Computed values

When LiB2O2N [I-4m2] is calculated with r²SCAN, the D_calc is 3.10 g cm⁻³ and the atomisation energy per atom is 6.10 eV per atom.
When NiO (Fm-3m) is measured, the cohesive energy is 219 kcal/mol. When NiO (bunsenite, Fm-3m) is measured, the density is 6.809 g/cm³ (X-ray density). We ran r²SCAN on NiO [P63/mmc] and found that its D_calc is 6.82 g cm⁻³, its E_compound − E_competing phases is 68 meV per atom and its atomisation energy per atom is 4.85 eV per atom.
We ran r2SCAN+rVV10 on monoclinic HfZrSn2O6 [Pc, monoclinic] and found that its D_calc is 7.23 g cm⁻³, its E_compound − E_competing phases is 41 meV per atom and its atomisation energy per atom is 6.51 eV per atom.
When orthorhombic Bi2SiS5 [P2_12_12_1, orthorhombic] is calculated with r2SCAN+rVV10, the D_calc is 4.83 g cm⁻³, the E_compound − E_competing phases is 54 meV per atom and the atomisation energy per atom is 3.67 eV per atom.
When trigonal Ca9Sn3O2 [P-3m1, trigonal] is calculated with r²SCAN, the D_calc is 3.56 g cm⁻³, the E_compound − E_competing phases is 20 meV per atom and the atomisation energy per atom is 3.88 eV per atom.
When Mn2TcSi [I4/mmm] is calculated with r²SCAN, the D_calc is 7.43 g cm⁻³, the E_compound − E_competing phases is 164 meV per atom, the atomisation energy per atom is 4.54 eV per atom and the density of states at the Fermi level is 0.75 per eV per atom.
We ran r2SCAN+rVV10 on trigonal Al(SCN)3 [P-31m, trigonal] and found that its D_calc is 2.13 g cm⁻³, its E_compound − E_competing phases is 293 meV per atom and its atomisation energy per atom is 5.09 eV per atom.
We ran r²SCAN on CaMgGe2 [I4/mmm] and found that its D_calc is 4.15 g cm⁻³, its E_compound − E_competing phases is 251 meV per atom, its atomisation energy per atom is 3.17 eV per atom and its density of states at the Fermi level is 0.42 per eV per atom.
When monoclinic FeTaO4 [P2_1/c, monoclinic] is calculated with r2SCAN+U+rVV10, the D_calc is 7.01 g cm⁻³ and the E_compound − E_competing phases is 109 meV per atom.
We ran r²SCAN on LuNbO3 [P1] and found that its D_calc is 8.43 g cm⁻³, its E_compound − E_competing phases is -40 meV per atom and its atomisation energy per atom is 7.14 eV per atom.
When orthorhombic K2SiAs2 [Ibam, orthorhombic] is calculated with r2SCAN+rVV10, the D_calc is 2.94 g cm⁻³, the E_compound − E_competing phases is -87 meV per atom and the atomisation energy per atom is 3.14 eV per atom.
We ran r²SCAN on monoclinic Fe4Ni2Pt [C2/m, monoclinic] and found that its D_calc is 10.42 g cm⁻³, its E_compound − E_competing phases is 86 meV per atom, its atomisation energy per atom is 4.90 eV per atom and its density of states at the Fermi level is 0.70 per eV per atom.